Computed values

Q: What does HSE give for Ti_i in monoclinic HfO2 (charge -1, spin 1/2, about C1 symmetry, nucleus: Ti with 6 O at 2.05 to 2.64 Å and 3 Hf at 2.51 to 2.79 Å, part of the defect and with the most spin) (remark: transition-metal guests' couplings missed their lab check; the orbital term is left out, and may be large)?
A: The dipolar hyperfine constant T for ⁴⁷Ti (A∥ = a_iso + 2T) is -10.6 MHz.